orthorhombic PdAs$_{2}$ (palladium diarsenide) (Pnnm) by r2SCAN → energy of formation -0.33 eV per atom
tetragonal TiAuIn$_{2}$ (P4/mmm) by optB88-vdW (remark: without LO-TO splitting) → top optical phonon 206 cm⁻¹
β-beryllium monoxide, +4.5% [100] uniaxial strain by HISS → calculated band gap 10.09 eV [measured: unstrained BeO (P63mc): band gap 10.5 eV (300 K, average over anisotropy)]
tetragonal Pd$_{5}$In$_{7}$ (I4mm) by r2SCAN → density of states within about 0.4 eV of the Fermi level 0.345 states/eV per atom
monoclinic Sc$_{2}$AsSe (C2/m) by HSE06 → volume 20.3 Å³ per atom
orthorhombic HfGeO$_{4}$ (hafnium germanate) (Cmmm) by WC → calculated band gap 1.61 eV
cubic KBaBi (F-43m) by WC (remark: doubtful) → hole mass (harmonic mean over directions) 1.018 m_e
monoclinic MgSnO$_{3}$ (magnesium metastannate) (C2/m) by SCAN → calculated smallest direct gap 2.889 eV
Zn3CuO4 (Pm-3m) by HSE06+D3(BJ) → energy of formation -1.13 eV per atom
tetragonal KLiMgS$_{2}$ (I-4m2) by MACE-MPA-0+D3(BJ) (machine-learned potential) → volume 21.6 Å³ per atom
Ba3Ca2SnS6 (C2) by GAM (remark: doubtful) → hole mass (harmonic mean over directions) 1.312 m_e
orthorhombic GaB$_{4}$N$_{4}$Sb (Imm2) by HSE06 → density of states within about 0.2 eV of the Fermi level 0.101 states/eV per atom
Zr3FeRh2 (P4/mmm) by SevenNet-0 (machine-learned potential) (remark: doubtful: it relaxed to a cell whose proportions differ from the given one's by over 8%; without LO-TO splitting) → top optical phonon 191 cm⁻¹
HgRh2NiC (P4/mmm) by LDA (remark: without LO-TO splitting) → top optical phonon 503 cm⁻¹
Sr2Pt2Cd (Immm) by r2SCAN → electron-phonon coupling constant λ 0.286, electrons' mean free path at 300 K 12.04 nm
monoclinic ordered AgAlS$_{0.5}$Se$_{1.5}$ (C2), +3.6% [100] uniaxial strain by PBEsol → calculated smallest direct gap 1.194 eV
cubic RbTaF$_{6}$ (rubidium hexafluorotantalate(V)) (Fm-3m), +2% [001] uniaxial strain, lateral dimensions fixed by HISS → calculated band gap 9.87 eV
tetragonal Pb$_{3}$Hf$_{2}$O$_{7}$ (I4/mmm), in the Ba$_{3}$Hf$_{2}$O$_{7}$ lattice by revPBE0 → lowest optical phonon at the zone centre (negative if imaginary) -124.3 cm⁻¹
tetragonal ZrRh$_{2}$Cu (P4/mmm) by r2SCAN → resistivity from phonons at 300 K (in the basal plane) 17.39 μΩ cm, resistivity from phonons at 300 K (along c) 25.64 μΩ cm, electron-phonon coupling constant λ 0.299, electrons' mean free path at 300 K 7.554 nm
tetragonal Ag$_{8}$Al (I4/mmm) by SevenNet-l3i5 (machine-learned potential) → shear modulus (Hill average) 19.27 GPa, Young's modulus (Hill average) 54.04 GPa, elastic constant C11 121.1 GPa, elastic constant C12 71.03 GPa, elastic constant C13 84.14 GPa, elastic constant C33 109.7 GPa
rhombohedral Y$_{2}$Rh$_{3}$Al (R-3m) by r2SCAN → density of states within about 0.2 eV of the Fermi level 0.423 states/eV per atom, Drude plasma energy (mean over directions) 4.105 eV, Drude plasma energy (in the basal plane) 3.416 eV, Drude plasma energy (along c) 5.216 eV, resistivity times mean free path, ρλ (mean over directions) 16.14 10⁻¹⁶ Ω m², resistivity times mean free path, ρλ (in the basal plane) 21.05 10⁻¹⁶ Ω m²
orthorhombic Ti$_{4}$Pt$_{4}$Pb$_{3}$Si (Amm2) by PET-OMAD-S (machine-learned potential) → shear modulus (Hill average) 52.78 GPa, Young's modulus (Hill average) 140.8 GPa, Poisson's ratio (Hill average) 0.334, longitudinal speed of sound in a polycrystal 4.277 km/s, transverse speed of sound in a polycrystal 2.138 km/s, elastic Debye temperature 265.6 K
RhCuTe4 (P2/m), -0.8% uniaxial strain along [100] by PBEsol → volume 23.6 Å³ per atom
trigonal CdZn$_{5}$S$_{4}$Se$_{2}$ (P3m1) by PBEsol → elastic constant C13 43.52 GPa, elastic constant C33 130.9 GPa, elastic constant C44 23.67 GPa, Poisson's ratio (Hill average) 0.322, longitudinal speed of sound in a polycrystal 4.756 km/s, transverse speed of sound in a polycrystal 2.438 km/s